* cubic ordered Cd0.75Zn0.25O (No. 215), ε_biax = -0.5% in the (110) plane: MACE-MPA-0+D3(BJ) (machine-learned potential) wavenumber of the lowest-lying optical phonon at the Brillouin zone centre (negative if imaginary) 67.50 cm^-1
* orthorhombic Rb4I3BrF4 (No. 38): DFT (PBEsol) wavenumber of the lowest-lying optical phonon at the Brillouin zone centre (negative if imaginary) 34.69 cm^-1, orientationally averaged electronic relative permittivity εr,∞ 3.054, n_avg (long-wavelength limit, mean over directions) 1.748